thermal atomic layer deposition of ruthenium on Ru(0001) from ruthenium acetylacetonate (Ru(acac)3) and HCOOH, doses: 10 Pa for 2 s then 100 Pa for 10 s, with 5 s purges, acac: acetylacetonate; a mean-field microkinetic model on r2SCAN+rVV10//rev-vdW-DF2 (worse than guessing on published processes) (remark: this model missed its lab check; the model has no sink for the precursor's carbon, so any that stays limits growth; self-limited growth, with solid C favoured); net Ru deposition per ALD cycle at 300 °C: 0.29 atoms/nm²